Simulation summary

bixbyite In<sub>2</sub>O<sub>3</sub> (space group #206), complex formed by an indium vacancy and gallium replacing indium (V<sub>In</sub>–Ga<sub>In</sub>), first In site 6-coordinate by O, mean 2.19 Å, second In site 6-coordinate by O, mean 2.19 Å, spin-only moments 3 μB (charge +2) and 2 μB (charge +1) / DD-r2SCAN (remark: the same atoms are lower as another defect; the host also self-traps holes; such values missed their lab check) / vertical photoionization energy for hole emission from charge state +2 2.28 eV
monoclinic HfO<sub>2</sub> (space group #14), complex formed by lutetium replacing hafnium and indium replacing hafnium (Lu<sub>Hf</sub>–In<sub>Hf</sub>), total spin moment of 1 μB in the -1 charge state and 0 μB in the -2 charge state, with a metastable structure in the -2 charge state / DFT-HSE06 (remark: one charge is never the lowest (negative U); the pair isn't bound at some charges; the host also self-traps holes; such energies were too low in their lab check) / vertical photoionization energy for hole emission from charge state -1 2.24 eV
HfZrO4 (space group Pc), Al on Zr's site next to interstitial H, net spin 1 μB at charge -1 and 0 μB at charge -2, in a metastable form at charge -2 / DD-r2SCAN (remark: one charge is never the lowest (negative U); such values missed their lab check) / vertical absorption energy for exciting an electron from the defect at charge -2 to the conduction band 1.34 eV